Task: estimate the LAK ΔSCF on r2SCAN geometries result for a Zn atom (neighbours O at 2.09, 2.11, 2.11 and 2.28 Å; H at 1.61 Å; nearest metal Zn at 2.75 Å; 1.61 Å from the defect) at interstitial H (charge -1; as H on metal; nearest metals Zn at 1.6 Å, Zn at 1.8 Å, In at 2.7 Å, In at 2.7 Å and Zn at 3.2 Å) in amorphous InGaZnO<sub>4</sub> (remark: not checked against measurements; a learned potential made the glass; usually not the lowest form at this charge; includes a lasting rearrangement of the glass; without the cell's charged background, about 0.2 eV higher per unit of positive charge).
Answer: Zn 2p chemical shift in binding energy, referenced to the average of all Zn sites in the defect-free film 0.15 eV